MS1 predicts that a neutral Zn-site vacancy (V_Zn) in La2NiO6Zn (C2/m, no. 12) (supercell size: 40 atoms) has a total magnetization of the cell of 2 μB and a largest local spin magnetic moment μ_spin of 0.113 μB.
DFT-r2SCAN predicts that a neutral Fe-site vacancy (V_Fe) in cadmium ferrite (I4_1/amd, no. 141) (supercell size: 28 atoms) has a total magnetization of the cell of 2 μB and a largest local spin magnetic moment μ_spin of 4.023 μB.